Computed values

compound; space group; case; functional; calculated band gap [eV]
B₂GaP₂Sb; P3m1; -; r²SCAN; 0.4
hexagonal N₃W₂; -; 2D form, 3L; HSE12s; 0.0
N₂V₃(0001); R-3c; 9.4-Å-thick slab; PBEsol+DMFT; 0.0
Al₃TaTi₂(010); Cmmm; 17.8-Å-thick slab; HSE06; 0.0
O₈SiSrV₂; P-3; -; HSE06; 4.6
Pd₄RhTi₅(101); P4/mmm; 8.4-Å-thick slab; r²SCAN; 0.0
WMo3C4; Pmn21; (100) surface, 4.3 Å film; HSE06; 0.0
Cu2SnBr6; R-3; sheet, 1 layer; r²SCAN+D3(BJ); 0.6